Simulation summary

Task: estimate the HSE06 hybrid DFT result for Sr2CaB2Se6 (C2/m).
Answer: mean bond length between the Sr site and its 9 nearest neighbours 3.410 angstrom